formula & space group & system & method & remark & substitution energy [eV] \\
\hline
BiSbSe$_{2}$Te & R3m & bromine dopant on a tellurium site, 1 out of 7 & LDA & doubtful: it includes the strain energy of another functional's geometry & -0.33 \\
WMo3S4Te4 & P3m1 & Cl substituting for S (site 3 of 4), 1 in 16 & LDA & doubtful: it includes the strain energy of another functional's geometry & 0.69 \\
C11b CuZr$_{2}$ & - & zinc dopant on a copper site, 1 out of 9 & LDA & doubtful: it includes the strain energy of another functional's geometry & -0.18 \\
Ga5AlP6 & C222 & Si substituting for P (next to 4 Ga), 1 in 12 & PBEsol+D3(BJ) & doubtful: it includes the strain energy of another functional's geometry & 1.72 \\
Fe & I4/mmm & substitutional cobalt impurity, 1 out of 32 & PBE & - & 0.17 \\
CdGeP$_{2}$ & R3m & aluminum dopant on a germanium site, 1 out of 7 & PBEsol & - & -1.05 \\
NbAsO$_{5}$ & P4/nmm & molybdenum dopant on an arsenic site, 1 out of 4 & LDA & doubtful: it includes the strain energy of another functional's geometry & -2.14 \\
Sc$_{4}$In$_{3}$N$_{7}$ & C2/m & sulfur dopant on a nitrogen site (site 3 of 4), 1 out of 14 & SevenNet-0 (machine-learned potential) & - & 0.94 \\
Sb2SSeTe & #160 & Br_S defect, doped at 1 in 7, biaxially strained by -1.5% in the (0001) plane & PET-OMat-S (machine-learned potential) & doubtful: it includes the strain energy of another functional's geometry & -0.18 \\
ScSbO$_{4}$ & I$\bar{4}$ & cadmium dopant on a scandium site, 1 out of 8 & r2SCAN+D3(BJ)-ATM & - & 8.82 \\
ordered Ga$_{0.375}$Al$_{0.625}$N & Cm & zinc dopant on a gallium site (site 1 of 3), 1 out of 6 & LDA & - & 2.68 \\
FeNbO4 & Cmmm & Cl substituting for O (next to 2 Fe and 1 Nb), under +2% of biaxial strain in the (001) plane ({001} on the underlying tetragonal axes), 1 in 16 & PBE & not the ground state; doubtful: it includes the strain energy of another functional's geometry & 1.93 \\